According to PBEsol, hexagonal LaH2F (P6/mmm) (uniaxial [11-20] strain of +1.6%, laterally clamped) has a mean distance to the nearest neighbour of 2.338 Å, a shortest distance from La to its first shell of neighbours of 2.305 Å and a longest distance from La to its first shell of neighbours of 2.413 Å.

According to PBE, monoclinic GeCSi6 (Pm) ((001) in-plane biaxial strain of -4.5%, no out-of-plane cell relaxation) has a mean distance to the nearest neighbour of 2.105 Å, a shortest distance from Ge to its first shell of neighbours of 2.039 Å and a longest distance from Ge to its first shell of neighbours of 2.039 Å.